Computed values

## GaTi$_6$Si in P$\bar{6}$m2
DFT-HSE06 results
DOS within ~0.4 eV of E$_F$: 0.535 states/eV per atom

## Ge$_2$As$_2$Te$_5$ in P$\bar{3}$m1, Cl replacing Ge (ClGe), on 1 of 8 sublattice sites
r²SCAN+rVV10 results
computed largest eigenvalue gap in the neighborhood of the Fermi level: 0.243 eV
computed energy gap between occupied and unoccupied states: 0.000 eV

## Sn$_2$AgPdLa(100) slab in P4/nmm, t$_{film}$ = 4.6 Å
HISS results
remark: doubtful: it includes the strain energy of another functional's geometry
E$_{surf}$: 1.0 J/m²

## CrB-type scandium monosilicide, Pb replacing Sc (PbSc), on 1 of 14 sublattice sites
r²SCAN+SOC results
remark: doubtful: it includes the strain energy of another functional's geometry
substitution energy: 3.8 eV

## AlZr$_3$N in Cmcm, Ti replacing Zr (TiZr) (14-fold site), on 1 of 18 sublattice sites
optB88-vdW results
remark: doubtful: it includes the strain energy of another functional's geometry
substitution energy: 0.4 eV

## GaIrYLa in Amm2
BEEF-vdW results
remark: doubtful: it includes the strain energy of another functional's geometry
heat of formation: -0.7 eV atom⁻¹

## VTe$_5$, 2D slab
DFT-PBEsol results
DOS within ~0.4 eV of E$_F$: 0.442 states/eV per atom
DOS spin polarization near E$_F$: 42.93 %
maximum spin magnetic moment on a single atom: 1.168 μB

## AlPd$_7$ in Fm$\bar{3}$m
WC results
DOS within ~0.4 eV of E$_F$: 1.164 states/eV per atom

## Al$_2$RhRu in Fm$\bar{3}$m, Ni replacing Rh (NiRh), on 1 of 8 sublattice sites
DFT-HSE06 results
remark: doubtful
substitution energy: 1.0 eV

## NpLi$_3$NaO$_5$ in Cm
MACE-MPA-0 (machine-learned potential) results
incompressibility: 63 GPa

## AlAu$_4$Pd(010) slab in Amm2, t$_{film}$ = 6.0 Å
DFT-PBEsol results
remark: doubtful
DOS within ~0.2 eV of E$_F$: 0.291 states/eV per atom

## Sc4ZnN3 in P63/mmc
MACE-MPA-0 (machine-learned potential) results
heat of formation: -1.5 eV atom⁻¹